Within DFT-LDA, CsWSO6 in #149 (remark: doubtful: it includes the strain energy of another functional's geometry) is found to have a ΔEf of -1.91 eV per atom.
Within HSE, Sb8O8Te3S in #123 (remark: doubtful: it includes the strain energy of another functional's geometry) is found to have a ΔEf of -0.72 eV per atom.
MgAl2P2 in #194 was studied in r²SCAN+D3(BJ), where its ΔEf equals -0.56 eV per atom.
Rb3K2LiAs2 in R-3m was studied in GGA-PBEsol, where its ΔEf equals -0.36 eV per atom.
Co3Pt2Ni3 in #166 was studied in MACE-MPA-0 (machine-learned potential), where its ΔEf equals 0.06 eV per atom.
Hf2InP in #194 was studied in SevenNet-0 (machine-learned potential), where its ΔEf equals -0.83 eV per atom.
1T-TiSe2 in P-3m1 was studied in DFT-LDA (remark: doubtful: it includes the strain energy of another functional's geometry), where its ΔEf equals -1.13 eV per atom.
Within GGA-PBEsol, CrNbCN in #12 is found to have a ΔEf of -0.58 eV per atom.